First-principles data

1. thallium pyrovanadate (Tl₄V₂O₇) (space group R-3m): r²SCAN+rVV10 calculated E_g 2.62 eV